Calculated properties

Task: estimate the r²SCAN result for SrCu₂GeP [I4mm, tetragonal].
Answer: real part of the dielectric function at 633 nm 1.5 and ε″(633 nm) 15

Task: estimate the r²SCAN result for CaIrIn₅ [P4/mmm, tetragonal].
Answer: real part of the dielectric function at 633 nm -8.6 and ε″(633 nm) 22

Task: estimate the r²SCAN result for CaCo₂PtSi₂ [Imma, orthorhombic].
Answer: real part of the dielectric function at 633 nm -0.80 and ε″(633 nm) 19

Task: estimate the r²SCAN result for CrNiRh₂ [Pmmm, orthorhombic].
Answer: real part of the dielectric function at 633 nm -15 and ε″(633 nm) 28

Q: What does r²SCAN give for Hf₂FePd [P4/mmm, tetragonal]?
A: The real part of the dielectric function at 633 nm is -0.63 and the ε″(633 nm) is 16.

Task: estimate the r²SCAN result for Mo₃OsBe₈ [P3m1, trigonal].
Answer: real part of the dielectric function at 633 nm 0.57 and ε″(633 nm) 28

Task: estimate the r²SCAN result for CaLa₂Al₉ [R3̄m, rhombohedral].
Answer: real part of the dielectric function at 633 nm -12 and ε″(633 nm) 29

Q: What does r²SCAN give for YZn₃ [Cmcm, orthorhombic]?
A: The real part of the dielectric function at 633 nm is -11 and the ε″(633 nm) is 14.

Task: estimate the r²SCAN result for Ti₂Fe₃ [I4/mmm, tetragonal].
Answer: real part of the dielectric function at 633 nm 3.9 and ε″(633 nm) 21

Task: estimate the r²SCAN result for TiNiPdCu [I4̄m2, tetragonal].
Answer: real part of the dielectric function at 633 nm 5.4 and ε″(633 nm) 29

Task: estimate the r²SCAN result for NiIr2Zn4 [I4/mmm].
Answer: real part of the dielectric function at 633 nm -6.9 and ε″(633 nm) 19

Task: estimate the r²SCAN result for La₂TiIr₃Ge₄ [P4̄m2, tetragonal].
Answer: real part of the dielectric function at 633 nm 0.48 and ε″(633 nm) 15